## perovskite-phase SrTiO₃ with Zr occupying 1 of the Ti sites in 4 formula units, (001) film, -2% epitaxial strain, P4 structure
r2SCAN+rVV10 results
remark: not checked against measurements; for one orientation of the dopants
average Sr–ligand bond length: 2.712 angstrom
shortest nearest-neighbour bond length at Sr sites: 2.545 angstrom
ECoN(Sr): 10.5
max. Sr displacement from ideal site: 0.13 angstrom
average Zr–ligand bond length: 2.063 angstrom
shortest nearest-neighbour bond length at Zr sites: 2.051 angstrom

## coherent, periodic (111) multilayer of perovskite-phase SrTiO₃ and BaZrO₃, 3 and 1 cation planes in turn, stress-free, space group R3
r2SCAN+rVV10 results
remark: not checked against measurements
average Sr–ligand bond length: 2.775 angstrom
shortest nearest-neighbour bond length at Sr sites: 2.642 angstrom
ECoN(Sr): 11.3
max. Sr displacement from ideal site: 0.14 angstrom
average Ba–ligand bond length: 2.830 angstrom
shortest nearest-neighbour bond length at Ba sites: 2.743 angstrom